Simulation summary

Hf1 Li4 Na4 O8 Sn1 (P1̄)
functional: r2SCAN meta-GGA
mean interatomic distance between tin and its 6 nearest neighbouring atoms: 2.113 Å

Cl2 Hg1 S2 Sb2 (C2/m)
functional: DFT (PBEsol)
mean atomic volume: 26.4 A^3/atom